Computed values

We ran rSCAN on cubic KBaP (space group #216) (+2.4% isotropic strain within the (110) plane) and found that its m$_e$* is 0.26 mₑ.

When monoclinic Co$_3$Ag$_3$Cu (space group #8) is calculated with HSE06, the calculated energy gap is 0.00 eV.

When triclinic K$_2$Sn$_4$SeS$_7$ (space group #1) is calculated with HSE06, the volume per atom is 30.9 A^3/atom.

When tetragonal HfTa$_2$Fe$_3$ (space group #123) (keeping the NbTa$_2$Fe$_3$ lattice) is calculated with WC, the density of states N(E) averaged over approximately E$_F$ ± 0.2 eV is 0.746 states/eV per atom, the spin polarisation in the vicinity of the Fermi level is 67.99 % and the highest spin moment of any atom is 0.985 Bohr magnetons.

We ran SCAN on hcp Hf (space group #194) and found that its density of states N(E) averaged over approximately E$_F$ ± 0.2 eV is 0.721 states/eV per atom and its ⟨v$_F$⟩ is 4.000 10⁵ m/s.

We ran PBEsol on rhombohedral Ru$_3$Co$_2$Ga$_5$ (space group #166) and found that its volume per atom is 12.7 A^3/atom.

When cubic MnFe$_{11}$Ir$_4$ (space group #221) (-1.6% isotropic strain within the (001) plane) is calculated with PBEsol+DMFT, the maximum long-time d-shell magnetic moment in the paramagnetic phase is 3.237 Bohr magnetons and the max. instantaneous d moment is 3.497 Bohr magnetons.

When Zr6IrCo (space group I4/mmm) is calculated with PBEsol, the calculated energy gap is 0.00 eV.

We ran PBEsol on monoclinic Ba$_2$InAsP (space group #11) (at 0.5 gigapascals) and found that its density of states N(E) averaged over approximately E$_F$ ± 0.2 eV is 0.440 states/eV per atom.

We ran PET-OMAD-S (machine-learned potential) on hexagonal LaZnP (space group #194) and found that its bulk elastic modulus is 84 GPa.

When tetragonal LiNbPt$_2$ (space group #123) (+1% isotropic strain within the (001) plane) is calculated with BEEF-vdW, the volume per atom is 15.0 A^3/atom.

When tetragonal SrMg$_2$Ir$_4$Si$_4$ (space group #121) is calculated with r2SCAN, the volume per atom is 17.9 A^3/atom.

We ran r2SCAN on Cs2U2O7 (space group C2/m) (+2.25% biaxial strain in the (001) plane, other dimensions held) and found that its low-frequency dielectric constant is 16.5.

When monoclinic Mg$_8$Te$_3$Se$_5$ (space group #8) is calculated with rVV10, the volume per atom is 29.5 A^3/atom.

We ran r2SCAN+rVV10 on tetragonal YbFe$_2$Ge$_2$ (space group #139) (NSP calculation) and found that its volume per atom is 15.6 A^3/atom.

When Fe3Pd3Pt2Ni2 (space group Pm) is calculated with r2SCAN, the total magnetic moment per atom is 1.25 Bohr magnetons per atom.